DFT results

| crystal | symmetry | case | method | remark | result |
|---|---|---|---|---|---|
| NaCl-type GaN with 12.5% Zn and 12.5% Ti substitution on the cation sublattice | - | no applied stress, one SQS realization with cell contents Ga36Zn6Ti6N48 | DFT (LDA) | the same calculation in HSE06 missed its lab check | calculated bandgap (counting any defect levels) 1.0 eV |
| SiO2-on-silicon system with (001) substrate orientation | - | Si atom (bonded to 1 O at 1.64 Å and 3 Si at 2.34 to 2.43 Å; bonded to the added O; 0.7 Å into the Si from the interface) at a Si dangling bond (backed by three Si, a model of the Pb1 centre) with added OH (charge 0; 0.5 Å into the amorphous SiO2 from the interface) in a stack | DFT-HSE06 | one small model of the interface | ground-state IAO charge of Si 0.49 e |
| amorphous SiO2 film surface with an areal OH density of 4.1/nm² | - | reaction O-H* + Ru(EtCp)2 → O-Ru(EtCp)* + EtCpH (Ru(EtCp)2 = bis(ethylcyclopentadienyl)ruthenium) at a full inhibitor layer of (3-aminopropyl)triethoxysilane (bound by APTES + H* → SiC7H18NO2* + C2H6O; 1.4 per nm²), A = 1.45 nm² per cell | rev-vdW-DF2//r2SCAN+rVV10 | not checked against measurements; an unconfirmed saddle; one patch of a glass that a learned potential made; the slab has a lower form | ETS − E(separated reactants) 1.83 eV; surface reaction barrier starting from the adsorbed state 2.61 eV |
| β-Si3N4 | P63/m | Al on Si's site, charge -1, no free-carrier scattering, 1e20 defects/cm³, averaged over directions | r2SCAN + T-matrix and Boltzmann transport | this method missed its lab check on dopants that give free carriers; the defect's scattering is probably a little low; this method makes the pure crystal's conductivity far too high | κL at 200 K 273 W m-1 K-1; κL at 400 K 116 W m-1 K-1; κL at 600 K 72.4 W m-1 K-1 |
| Cl–Si(100)(2×1) with one Si–Cl bond per dimer atom | - | surface Si atom (bonded to Cl and 2 Si, and to F of the adsorbate; 2.0 Å below the adsorbate-free surface's top heavy atom; one of 2 alike) beside reacted XeF2 (split into Xe (with no bond to the surface) and 2 × F (on Si)), adsorbed at an areal density of 0.85/nm² | r2SCAN on r2SCAN+rVV10 geometries | other products may be lower | ground-state Bader charge of Si 1.43 e; Bader charge on Si in the core-hole state, including the charge of the hole 0.61 e |
| hydrogenated amorphous SiCN with 39 atomic percent hydrogen (simulated as Si36N22C28H54) | - | reaction Si-C + HCl → Si-Cl + H-C of one molecule with one Si-C bond, molecule alongside but not yet reacted, at one 1.92 Å bond between the attacked Si (bonded to 2 N, 2 C) and the leaving C (bonded to 1 H, 3 Si, at 93°, 102° and 146° to the bond), selected for its low transition state | r2SCAN+rVV10 | the glass is a bond-switching model | atoms-in-molecules (AIM) charge on the Si undergoing attack 2.87 e; Bader charge of the leaving carbon -2.12 e; q_Bader(Cl of the molecule) -0.31 e; q_Bader(transferred H) 0.30 e |
| Re atom adsorbed on divacancy-defective free-standing graphene | - | in its adsorbed configuration | r2SCAN+rVV10 | - | QTAIM charge of Re 1.22 e; Hirshfeld magnetic moment of Re 0.95 μB; net spin moment 1 μB; shortest rhenium–carbon distance 2.02 Å |
| non-crystalline InGaZnO4 | - | Ga atom (bonded to 4 O; 2.30 Å from the defect) at an O vacancy (charge +2; the missing O was bonded to 1 In, 2 Ga and 1 Zn; nearest metals Ga at 2.3 Å, In at 2.4 Å, Ga at 2.5 Å, Ga at 2.8 Å and Zn at 2.9 Å) | DFT-r2SCAN | not checked against measurements; a learned potential made the glass; without the cell's charged background, about 0.2 eV higher per unit of positive charge; with the core hole its sign may differ | Ga 1s BE shift (initial state only) vs. mean Ga BE of the defect-free film 0.57 eV; initial-state contribution to the Ga 1s binding energy shift, referenced to the same atom with no defect present 0.43 eV |
| Si0.5Ge0.5(100)-(2×1), one H on each dimer atom, with 4.9 H nm⁻² subsequently substituted by Br | - | removal of one surface atom as GeBr4(g), surface area of 1.23 nm² per cell | HSE06//r2SCAN+rVV10 | not checked against measurements; an upper bound; one random arrangement of the alloy | lowest removal energy found among the sites, with any ligands supplied by the surface 6.36 eV |
| bare ruthenium(0001) | - | reaction C5H14NSi* + H2O → SiMe3(NMe2) + OH* at a full inhibitor layer of (dimethylamino)trimethylsilane (bound by SiMe3(NMe2) → SiC5H14N* + ½ H2; 1.9 per nm²), A = 1.57 nm² per cell | r2SCAN+rVV10 | - | atoms-in-molecules (AIM) charge of the reacting C atom at the transition state -1.17 e; atoms-in-molecules (AIM) charge of the reacting N atom at the transition state -1.39 e; atoms-in-molecules (AIM) charge of the reacting O atom at the transition state -1.14 e; atoms-in-molecules (AIM) charge of the reacting H atom at the transition state 0.44 e |
| gaseous Ni(mmp)2 | - | mmp: 1-methoxy-2-methyl-2-propoxo | PBE0-D3(BJ) | - | triplet → BS singlet spin-state energy ΔE 24.9 kJ mol⁻¹ |
| ring opening of adsorbed cyclo[CCHCHCHCH] to CHCHCHCHC* on W(110) | - | - | RPBE//rev-vdW-DF2 | not checked against measurements | reaction energy for separately adsorbed reactants and products -1.02 eV |
| Ir(111), with a quarter layer of O in fcc hollows (2×2) | - | C atom (in C6H15O3Si; bonded to 2 H, O and C; C-O 1.45 Å, C-C 1.51 Å) of reacted Si(OEt)4 (split into C6H15O3Si (on Ir and O) and C2H5O (on Ir)), coverage 0.98 per nm² | PBEsol ΔSCF on r2SCAN+rVV10 geometries | its lab check passed, but had no case like this; other products may be lower | Fermi-referenced C 1s XPS binding energy calibrated to a single measured peak 285.74 eV |
| Si30B8O72 model of borosilicate glass with four B for every 15 Si | - | reaction B-O + HF → B-F + H-O of one molecule with one B-O bond, one scissile bond (1.37 Å, chosen for a low TS), attacked B center bound to 3 O, leaving-group O to 1 B and 1 Si at 125° to the scissile bond | r2SCAN+rVV10 | this method missed its lab check on reaction energies; the glass is a bond-switching model; the attacked bond doesn't fully break | reaction energy ΔE referenced to the isolated molecule and the bare glass, negative if favorable -0.49 eV |
| amorphous HfO2 film surface with an areal OH density of 6.7/nm² | - | reaction Hf(NMe2)4 → HfC8H24N4(H)* (in which the surface's O-H bond parts, with what it took from the surface in brackets; Hf(NMe2)4 = tetrakis(dimethylamido)hafnium) at a full inhibitor layer of 3-hexyne (bound by hexyne + H* → C6H11*; 2.5 per nm²), less one molecule per cell,, A = 1.19 nm² per cell | HSE06-D3(BJ)//r2SCAN+rVV10 | not checked against measurements; an unconfirmed saddle; one patch of a glass that a learned potential made | ETS − E(separated reactants) -1.08 eV; surface reaction barrier starting from the adsorbed state 0.09 eV; shift of the transition-state energy by the inhibitor, inhibited less uninhibited surface, each at its best site 1.40 eV |
| rutile SnO2 | P42/mnm | Ti on Sn's site, charge +1, spin 1/2, about C2v symmetry, nucleus: Sn with 6 O at 2.05 to 2.09 Å, 4.83 Å from the atom with the most spin, mean of 4 alike | DD-PBE0 on HSE06 geometries | - | net spin within the atom's Voronoi cell 0.000 electrons |
| monoclinic ZrO2 | - | pair made of germanium substituting for zirconium and an oxygen self-interstitial, lowest-energy structure taken separately for each charge | DD-r2SCAN | the supercell may bias an open shell's anisotropy; not checked against measurements | linear strain dependence of the formation energy under in-plane biaxial tension on (001), defect charge +1, Fermi level pinned at the valence band edge 54 meV/%; formation energy change per unit tensile strain under [100] uniaxial stress, q = +1, EF at the valence band maximum 67 meV/% |
| Al self-diffusion along the coherent interface of Al(111) with Ti-terminated TiN(111) | - | commensurate 1:1 interface supercell, rotated 0°, TiN strained -5.6%/-5.6% | RPBE | the same calculation in r2SCAN missed its lab check; an idealized interface; may depend on the cell's width; the saddle lies below the minimum in this method, so it's no true barrier | Al self-interstitial Em ∥ [-101] -0.15 eV; Al self-interstitial Em ∥ [1-21] -0.15 eV |
| amorphous In-Ga-Zn-O (In:Ga:Zn = 1:3:6) | - | Zn atom (bonded to 5 O; 3.97 Å from the defect) at an O vacancy holding two H (charge +2; as one H on metal and a hydroxyl; the missing O was bonded to 1 Ga and 3 Zn; nearest metals Ga at 1.7 Å, Zn at 2.0 Å, Zn at 2.1 Å, Zn at 2.4 Å and Ga at 3.3 Å) | LAK on r2SCAN geometries | such values missed their lab check; a learned potential made the glass; includes a lasting rearrangement of the glass | ⁶⁷Zn quadrupole coupling C_Q (eQV_zz/h) 29.3 MHz |
| N-precovered Mo(110) (4.6 N per nm²) with adsorbed Mo(PF3)6 | - | in-plane cell area 1.75 nm² | optB88-vdW//rev-vdW-DF2 | the same calculation in rev-vdW-DF2 missed its lab check on clean surfaces; the search may have missed a lower arrangement of the layer | binding energy to the surface (negative if bound) -0.80 eV; adsorption energy penalty vs. the clean surface (positive = weaker binding) -0.15 eV |
| intermediate in the aqueous cleavage of the Si-O bond of SiH(SiH3)2-OH (a cluster model of silicon) by HF2⁻ | - | 3 further explicit waters, etchant at 1 mol/L, associative path; at this point: adduct | ωB97M-V/SMD//B3LYP-D4 | - | Si-O Wiberg bond order (bond to the leaving group) 0.44; net atomic charge of the silicon centre from intrinsic atomic orbitals 0.76 e; q_IAO(leaving O) -0.81 e; bond order (Wiberg) of the new Si–F linkage 0.39 |
| the reaction CH3CHO* → CH3CO* + H* on Ni/Si-terminated NiSi(111) | - | - | rev-vdW-DF2 | - | breaking C-H bond distance at the TS 1.67 Å; magnitude of the imaginary vibrational wavenumber at the saddle point, slab kept rigid 744 1/cm; q_Bader(ads) at the TS -1.58 e; ZPE difference between transition state and initial state -0.16 eV |
| gas-phase dissociation ZnEt2 → ZnEt + C2H5 | - | - | PBE0-D3(BJ)//ωB97X-D3(BJ) | not checked against measurements | ΔE_diss(0 K) 2.66 eV |
| gaseous CHCl2Br⁺ | - | doublet, cation of: bromodichloromethane | ωB97X-D3(BJ) | - | Hirshfeld Nα − Nβ for the H atom 0.00; lowest Hirshfeld atomic spin density among the Cl atoms -0.01; maximum Hirshfeld net spin (α − β) at any one chlorine centre 0.36; Hirshfeld Nα − Nβ for the Br atom 0.62 |